Computed values

Formula  Symmetry  Case  Functional  Remark  Result
strontium orthogermanate(110) slab  P2₁/m  film 7.9 angstroms in thickness  BEEF-vdW  -  E_vac − E_CBM 2.12 eV
CsRb₂Ag₃As₂  R3̄m  -  hybrid DFT (HSE06)  -  E_form -0.42 eV per atom
Y₈CoIn₃  P6₃mc  neutral yttrium vacancy (site 2 of 4), simulation box of 24 atoms  hybrid DFT (HSE06)  -  calculated electronic gap between occupied and empty levels 0.000 eV
NbFeIrAl(110) slab  F4̄3m  film 6.4 angstroms in thickness  DFT (PBEsol)  doubtful  net magnetization 0.13 μB per atom
K₃InBr₄(100) slab  I4/mmm  film 6.5 angstroms in thickness  DFT-LDA  doubtful: it includes the strain energy of another functional's geometry  E_surf 0.15 J m⁻²
Hf₂Zn₃(001) slab  Cmcm  film 8.4 angstroms in thickness  PET-OMAD-S (machine-learned potential)  -  E_surf 1.72 J m⁻²
ordered Ta₀.₅Nb₂.₅Ir  P4̄m2  neutral niobium antisite on the iridium site, 32 atoms per supercell, pure elements as reference  optB88-vdW  doubtful: it includes the strain energy of another functional's geometry  energy of formation 1.96 eV
MgScNi(001) slab  Cmcm  film 5.7 angstroms in thickness  r²SCAN+rVV10  -  workfunction 3.70 eV